With LDA, we obtain for PtTiSi2 (Pmn21) a DOS near E_F (about ±0.2 eV) of 0.431 states/eV per atom. Calculations on Janus PtSSe (P3m1) with r2SCAN (remark: doubtful) yield a DOS near E_F (about ±0.2 eV) of 0.112 states/eV per atom. With r2SCAN+rVV10, we obtain for RhRu (C2/m) a DOS near E_F (about ±0.2 eV) of 1.102 states/eV per atom and a mean carrier speed at the Fermi energy of 4.277 10⁵ m/s. Calculations on the (110) surface of HfPdBi (I4mm) (14.3 Å film) with PBE yield a DOS near E_F (about ±0.2 eV) of 0.726 states/eV per atom. With r2SCAN, we obtain for the (0 0 1) B20 chromium monosilicide surface (11.4 Å film) (remark: doubtful) a DOS near E_F (about ±0.2 eV) of 0.940 states/eV per atom. Calculations on the (1 1 0) B2 AuMg surface (Pm-3m) (16.1 Å film) with PBE+D3 yield a DOS near E_F (about ±0.2 eV) of 0.319 states/eV per atom. Calculations on the (1 0 0) ordered NiGe0.5Si0.5 surface (Pmn21) (6.8 Å film) with PBEsol yield a DOS near E_F (about ±0.2 eV) of 0.453 states/eV per atom. Calculations on the (11-20) NiTiSi4 surface (R-3m) (5.5 Å film) with PBEsol yield a DOS near E_F (about ±0.2 eV) of 0.590 states/eV per atom. With PBE, we obtain for the (1 0 1) NiCoSi4 surface (P4/mmm) (9.2 Å film) a DOS near E_F (about ±0.2 eV) of 0.220 states/eV per atom. Calculations on WTaN2 (P-6m2) with PBEsol yield a DOS near E_F (about ±0.2 eV) of 0.397 states/eV per atom and a mean carrier speed at the Fermi energy of 5.843 10⁵ m/s. With PBE, we obtain for the (0 0 1) SnPdAg2 surface (Pmmn) (10.3 Å film) a DOS near E_F (about ±0.2 eV) of 0.334 states/eV per atom. With r2SCAN, we obtain for the (1 0 0) SnNiAg2 surface (P4/nmm) (6.3 Å film) a DOS near E_F (about ±0.2 eV) of 0.595 states/eV per atom. Calculations on MnFeB2 (Pmn21) with PBEsol yield a DOS near E_F (about ±0.2 eV) of 0.544 states/eV per atom, an electron spin polarization in an energy window around E_F of -51.41 %, a polycrystalline shear modulus in the Voigt-Reuss-Hill approximation of 176.1 GPa, a Young's modulus (Voigt–Reuss–Hill average) of 441.9 GPa and a largest atomic spin magnetic moment of 1.614 μ_B. Calculations on the (1 0 0) V2Nb4C3N3 surface (C2/m) (9.1 Å film) with PBEsol yield a DOS near E_F (about ±0.2 eV) of 0.448 states/eV per atom. Calculations on the (1 0 0) NiCoFe2 surface (Imm2) (3.7 Å film) with r2SCAN yield a DOS near E_F (about ±0.2 eV) of 0.670 states/eV per atom, an electron spin polarization in an energy window around E_F of -68.28 % and a largest atomic spin magnetic moment of 3.143 μ_B. With PBE, we obtain for the (1 1 0) Al3Cu surface (P4/mmm) (5.9 Å film) (remark: doubtful: the k-mesh, or the interpolation on it, may be too coarse) a DOS near E_F (about ±0.2 eV) of 0.455 states/eV per atom. Calculations on the (0 0 1) rock salt lutetium monosulfide surface (13.3 Å film) with PBE yield a DOS near E_F (about ±0.2 eV) of 0.372 states/eV per atom. Calculations on the (001) surface of CoPt (C2/m) (13.3 Å film) with PBEsol yield a DOS near E_F (about ±0.2 eV) of 1.179 states/eV per atom, an electron spin polarization in an energy window around E_F of -68.48 % and a largest atomic spin magnetic moment of 1.953 μ_B. Calculations on a thin film exposing the (100) face of InBi (indium monobismuthide) (about 12 Å thick, with P for the outermost Bi) with PBE (remark: doubtful) yield a DOS near E_F (about ±0.2 eV) of 0.302 states/eV per atom. Calculations on the (001) surface of rock-salt GeC (Fm-3m) (19.5 Å film) with PBEsol yield a DOS near E_F (about ±0.2 eV) of 0.385 states/eV per atom. With PBEsol, we obtain for dhcp Al (P63/mmc) a DOS near E_F (about ±0.2 eV) of 0.411 states/eV per atom and a mean carrier speed at the Fermi energy of 13.02 10⁵ m/s. With PBEsol, we obtain for the (0 1 0) Mo2WTaSi8 surface (Cmm2) (7.9 Å film) a DOS near E_F (about ±0.2 eV) of 0.456 states/eV per atom. Calculations on the (11-20) Si3CGe2 surface (P3m1) (9.1 Å film) with PBE (remark: doubtful) yield a DOS near E_F (about ±0.2 eV) of 0.157 states/eV per atom. Calculations on the (1 1 0) AlInCu surface (Fmmm) (8.8 Å film) with PBE yield a DOS near E_F (about ±0.2 eV) of 0.372 states/eV per atom.